Calculated properties

At the r2SCAN level, Pd₃Ge₄ [R3̄m, rhombohedral] shows a states at the Fermi level per eV per atom of its element (Pd 4d) of 0.23, a states at the Fermi level per eV per atom of its element (Ge 4s) of 0.083 and a states at the Fermi level per eV per atom of its element (Ge 4p) of 0.35. At the HSE06 level, Cs2RbHoCl6 [P21/c] (remark: 4f levels left out) shows a calculated least direct gap of 6.85 eV. According to r2SCAN, Zr₂Ir₃Al [P6₃/mmc, hexagonal] has a nearest neighbours (Ir–Al) of 2.52 Å and a nearest neighbours (Zr–Ir) of 2.87 Å. At the r2SCAN level, spinel CdAl₂Se₄ shows an elastic constant (C11) of 89.6 GPa, an elastic constant (C12) of 62.2 GPa and an elastic constant (C44) of 47.0 GPa. According to r2SCAN+U, Li₂FeScO₄ [Imma, orthorhombic] has a volume of 10 Å³ per atom. According to r2SCAN shifted to the HSE06 gap, Y₃AsS₆ [Cmc2₁, orthorhombic] has a calculated onset above band gap of 0.14 eV, an onset of direct absorption at 10 per μm of 2.75 eV, a direct absorption at 589 nm of 0.00 per μm and an efficiency of an ideal solar cell 0.5 μm thick by direct absorption of 10.0 %. At the r2SCAN level, BaPt₂Al₃ [Cmcm, orthorhombic] shows a colour CIELAB (L*) of 76, a colour CIELAB (a*) of 2, a colour CIELAB (b*) of 5 and a colour CIELAB (C*) of 5. At the r2SCAN+rVV10 level, MnSe [P4/nmm, tetragonal] shows an electrons per atom (filled shells, Mn 3d) of 5.4, a band centre from the valence band top (filled shells, Mn 3d) of -2.74 eV, an electrons per atom (filled shells, Se 4p) of 4.9 and a band centre from the valence band top (filled shells, Se 4p) of -2.81 eV. At the r2SCAN+rVV10 level, the 121Sb Mössbauer parameters of SbBrF₈ [Pcca, orthorhombic] shows an isomer shift against InSb (Sb) of 9.82 mm/s, a quadrupole coupling (Sb) of 3.14 mm/s, a field gradient Vzz (Sb) of -7.16 ×10²¹ V/m² and a field gradient's asymmetry (Sb) of 0.28. According to HSE06, Cu₂O [I4₁/amd, tetragonal] has a calculated band gap of 1.4 eV. Measurements on Cu2O (Pn-3m) find a band gap of 2.1 eV (direct). At the r2SCAN level, Ba3SrIrO6 [R-3c] shows a gap slope with pressure of -9.1 meV/GPa, a calculated gap slope with log volume of 0.89 eV, a calculated least direct gap slope with log volume of 0.89 eV, a log moment slope with log volume of 0.08 and a hydrostatic bulk modulus of 97.6 GPa. According to r2SCAN+U shifted to the HSE06 gap, WMo₂O₆ [P4₂/mnm, tetragonal] has a refractive index at 589 nm (across c) of 3.40 and a refractive index at 589 nm (along c) of 3.57. At the r2SCAN level, Ag6GaAl5 [C2/m] shows a colour CIELAB (L*) of 89, a colour CIELAB (a*) of 1, a colour CIELAB (b*) of 1 and a colour CIELAB (C*) of 1. At the r2SCAN+U level, K₂Mn₃(HPO₃)₄ [R3̄m, rhombohedral] shows an energy above hull of 0.0 meV/atom and a density of 3.10 g/cm³. According to r2SCAN, Sr₃In₄Ge₂ [C2/m, monoclinic] has a resistivity times mean free path along worst axis of 151 ×10⁻¹⁶ Ω m². According to r2SCAN shifted to the HSE06 gap + spin-orbit coupling, KTl₂PaS₄ [P2/m, monoclinic] has a calculated onset above band gap of 0.81 eV, an onset of direct absorption at 10 per μm of 2.95 eV, a direct absorption at 589 nm of 0.58 per μm and an efficiency of an ideal solar cell 0.5 μm thick by direct absorption of 11.8 %. At the r2SCAN level, Ta₂VPtN [P4/mmm, tetragonal] shows a states at the Fermi level per eV per atom of its element (Ta 5d) of 0.74, a states at the Fermi level per eV per atom of its element (V 3d) of 0.54, a states at the Fermi level per eV per atom of its element (Pt 5d) of 0.28 and a states at the Fermi level per eV per atom of its element (N 2p) of 0.12. At the r2SCAN+U level, Fr₂PuO₂Br₄ [P2₁/c, monoclinic] shows a site moments (Pu) of 1.66 μB and a site moments (O) of -0.11 μB. According to HSE06, Cr(SeO₃)₂ [P2₁/c, monoclinic] has a calculated band gap of 1.9 eV. At the r2SCAN level, Ti3Al5 [I4/mmm] shows a colour CIELAB (L*) of 79, a colour CIELAB (a*) of 1, a colour CIELAB (b*) of 2 and a colour CIELAB (C*) of 2. At the r2SCAN level, Cr₃Fe₂Si₂ [R3m, rhombohedral] shows an interband ε2 (3 eV) of 23 and an interband ε2 (5 eV) of 9.9. According to HSE06, RbNaCN₂ [P2/c, monoclinic] has a calculated band gap of 4.2 eV. According to r2SCAN, Y₂NiRu [Amm2, orthorhombic] has an electrons per atom (filled shells, Y 4d) of 2.0, a band centre from the Fermi level (filled shells, Y 4d) of -1.91 eV, an electrons per atom (filled shells, Ni 3d) of 8.8, a band centre from the Fermi level (filled shells, Ni 3d) of -1.92 eV, an electrons per atom (filled shells, Ru 4d) of 7.6 and a band centre from the Fermi level (filled shells, Ru 4d) of -1.96 eV. According to r2SCAN+rVV10, Cs3Np3ZrS8 [R-3m] has an energy above hull of 21 meV/atom, a cohesive energy of 5.10 eV/atom, a density of 5.22 g/cm³ and a formation energy with spin-orbit coupling of -1.853 eV/atom.